Computed values

r2SCAN+D3(BJ) gives BiSb3S3Te3 in Pm a mean atomic volume of 30.0 Å3/atom.